DFT results

ωB97X-D3(BJ) run on gaseous IBr⁻, doublet, anion of: iodine monobromide finished: distance between the iodine and bromine atoms = 2.976 angstrom
r2SCAN + T-matrix and Boltzmann transport run on wurtzite ZnO (space group P63mc), C on O's site, neutral, 2 unpaired electrons, averaged over directions (remark: this method missed its lab check; leaves out scattering by the defect's spin or reorientation; the change in the bonds probably reaches beyond the atoms calculated) finished: defect concentration nd that lowers κL by 10% at 300 K = 2.9e+19 cm⁻³, defect concentration nd that lowers κL by 50% at 300 K = 3.8e+20 cm⁻³
transition-state theory with Eckart tunneling on PW6B95-D3(BJ)//ωB97X-D3(BJ) run on gas-phase ligand exchange WH2Cp2 + AlH3 → WH3Cp + AlH2Cp (remark: not checked against measurements; in ωB97M-V at 300 °C it's limited by the products' separation, so only an upper bound; a ground state's spin is unsure; one step's saddle wasn't found in DFT; needs a change of spin, so may be far slower; strong spin-orbit coupling is left out) finished: singlet-channel log₁₀[k∞(100 °C)/(cm³ molecule⁻¹ s⁻¹)] = -40.2, singlet-channel log₁₀[k∞(200 °C)/(cm³ molecule⁻¹ s⁻¹)] = -32.7, singlet-channel log₁₀[k∞(300 °C)/(cm³ molecule⁻¹ s⁻¹)] = -27.8, singlet-channel log₁₀[k∞(400 °C)/(cm³ molecule⁻¹ s⁻¹)] = -24.3
HSE06 on r2SCAN geometries run on amorphous InGaZnO4, In atom (bonded to 6 O; 3.77 Å from the defect) at an O vacancy holding one H (charge +1; as H on metal; the missing O was bonded to 3 In and 1 Zn; nearest metals Zn at 1.8 Å, In at 2.2 Å, In at 2.3 Å, In at 2.5 Å and Zn at 3.0 Å) (remark: such values missed their lab check, which had only other elements; a learned potential made the glass) finished: ¹¹⁵In quadrupolar coupling constant C_Q = -295 MHz